Calculated properties

We ran DFT-r2SCAN on a nearest-neighbor Cl_O–Fᵢ pair in monoclinic zirconia (q = +2, 3-fold coordinated O site, host O–Zr bond lengths 2.05–2.16 Å) (remark: such values missed their lab check) and found that its initial-state O 1s core-level binding energy shift relative to the pristine crystal for an atom 3.2 Å from the defect center is 0.59 eV, its initial-state O 1s core-level binding energy shift relative to the pristine crystal for an atom 3.5 Å from the defect center is 0.25 eV, its initial-state O 1s core-level binding energy shift relative to the pristine crystal for an atom 3.6 Å from the defect center is 0.24 eV, its initial-state O 1s core-level binding energy shift relative to the pristine crystal for an atom 3.8 Å from the defect center is 0.21 eV and its initial-state O 1s core-level binding energy shift relative to the pristine crystal for an atom 4.0 Å from the defect center is 0.64 eV. When a nearest-neighbor Si_Hf–Oᵢ pair in monoclinic hafnium oxide (P2₁/c) (q = 0, 4-fold coordinated O site, host O–Hf bond lengths 2.14–2.25 Å) is calculated with DFT-r2SCAN (remark: such values missed their lab check), the initial-state O 1s core-level binding energy shift relative to the pristine crystal for an atom 2.5 Å from the defect center (higher value of 2 inequivalent site types at that distance) is -0.47 eV, the initial-state O 1s core-level binding energy shift relative to the pristine crystal for an atom 2.6 Å from the defect center is 0.42 eV, the initial-state O 1s core-level binding-energy shift relative to the perfect crystal (single atom 3.7 Å from the defect center, lower value of the 2 inequivalent sites at that distance) is -0.05 eV and the initial-state O 1s core-level binding energy shift relative to the pristine crystal for an atom 3.7 Å from the defect center (higher value of 2 inequivalent site types at that distance) is 0.08 eV. We ran DFT-r2SCAN on a nearest-neighbor F_O–Sn_Si pair in alpha-quartz silica (P3₂21) (q = +1) (remark: such values missed their lab check) and found that its initial-state O 1s core-level binding energy shift relative to the pristine crystal for an atom 2.0 Å from the defect center is 1.29 eV, its initial-state O 1s core-level binding-energy shift relative to the perfect crystal (single atom 2.1 Å from the defect center, lower value of the 2 inequivalent sites at that distance) is 1.17 eV, its initial-state O 1s core-level binding energy shift relative to the pristine crystal for an atom 2.1 Å from the defect center (higher value of 2 inequivalent site types at that distance) is 1.28 eV, its initial-state Si 2p core-level binding energy shift relative to the pristine crystal for an atom 2.9 Å from the defect center is 1.00 eV, its initial-state Si 2p core-level binding-energy shift relative to the perfect crystal (single atom 3.3 Å from the defect center, lower value of the 2 inequivalent sites at that distance) is 0.64 eV and its initial-state Si 2p core-level binding energy shift relative to the pristine crystal for an atom 3.3 Å from the defect center (higher value of 2 inequivalent site types at that distance) is 0.77 eV. We ran DFT-r2SCAN on a nearest-neighbor Ga_Hf–V_O pair in HZO (HfZrO₄) (Pc) (polar orthorhombic polymorph, (001) planes occupied alternately by hafnium and zirconium, defect of net charge -1 at the oxygen position 2.04 to 2.14 Å from 2 Hf and 2.17 Å from 1 Zr) (remark: such values missed their lab check) and found that its initial-state O 1s core-level binding energy shift relative to the pristine crystal for an atom 3.6 Å from the defect center is -0.62 eV. When C on O's site in α-Al2O3 (R-3c) (charge +2) is calculated with DFT-r2SCAN (remark: such values missed their lab check), the initial-state O 1s core-level binding energy shift relative to the pristine crystal for an atom 1.9 Å from the defect center is 2.77 eV, the initial-state O 1s core-level binding energy shift relative to the pristine crystal for an atom 2.0 Å from the defect center is 2.73 eV, the initial-state O 1s core-level binding-energy shift relative to the perfect crystal (single atom 2.6 Å from the defect center, lower value of the 2 inequivalent sites at that distance) is 0.80 eV, the initial-state O 1s core-level binding energy shift relative to the pristine crystal for an atom 2.6 Å from the defect center (higher value of 2 inequivalent site types at that distance) is 0.98 eV, the initial-state ΔBE(O 1s) w.r.t. perfect crystal (one atom at r = 2.8 Å from defect center, 3rd highest value of 3 site types at this r) is 0.38 eV and the initial-state O 1s core-level binding energy shift relative to the pristine crystal for an atom 2.8 Å from the defect center (2nd highest value among 3 inequivalent site types at that distance) is 0.49 eV.